Q: What does PW91 give for the (11-20) surface of InGaN2 (space group R3m) (5.1 Å film) (remark: doubtful: it includes the strain energy of another functional's geometry)?
A: The surface energy is 1.4 J/m2.

Q: What does AM05 give for B1 MgS?
A: The computed band gap is 2.7 eV.

Task: estimate the optB86b-vdW result for Sc2GaAlO6 (space group R3).
Answer: computed widest gap near the Fermi level 4.380 eV and computed gap between filled and empty levels 4.380 eV

Q: What does SevenNet-l3i5 (machine-learned potential) give for Sb substituting for Sn in ZrSnSe3Te (space group P3m1) (1 in 4) (remark: doubtful: it includes the strain energy of another functional's geometry)?
A: The substitution energy is 0.6 eV.

Q: What does DFT (PBE) give for the (001) face of rock-salt HNa (12.0 Å thin film)?
A: The ionization potential is 4.2 eV.

Q: What does DFT (PBE) give for Cl substituting for O (site 3 of 3) in Li3AsO4 (space group Pmn21) (1 in 16)?
A: The net spin moment of the cell is 0.999 μB and the largest spin moment on one atom is 0.245 μB.

Task: estimate the DFT (PBE) result for CdLi4P4Zn3 (space group P-43m, #215).
Answer: electron effective mass 0.14 m_e

Q: What does Tersoff (force field) give for C2Si (space group P3m1)?
A: The volume is 9 Å³/atom.

Task: estimate the r2SCAN meta-GGA result for MnO3Ru (space group R3c, #161) (remark: doubtful).
Answer: formation energy -1.5 eV/atom

Task: estimate the DFT (PBEsol) result for PtRu (space group P-6m2, #187).
Answer: density of states within about 0.4 eV of the Fermi level 1.369 states/eV per atom

Task: estimate the revPBE result for a (001) slab of AlN (about 8 Å thick, with gallium in place of the outermost aluminum).
Answer: ionization potential 4.0 eV

Q: What does DFT (PBE) give for V_In× (next to 3 Pb) in GaIn2PbSr2 (space group P3m1, #156) (calculated in a cell of 24 atoms)?
A: The density of states within about 0.4 eV of the Fermi level is 0.502 states/eV per atom.